First-principles data

Q: What does r2SCAN give for 900 °C-grown Ge with 10^20.5/cm³ Ga doping (remark: in holes, at the solubility limit)?
A: The log10 of the doping limit in cm⁻³ is 20.94.

Task: estimate the DD-r2SCANH with spin-orbit coupling result for BaTaO<sub>2</sub>N (P4/mmm, #123).
Answer: DD-r²SCANH direct–fundamental gap difference E<sub>g</sub>,dir − E<sub>g</sub> 0.00 eV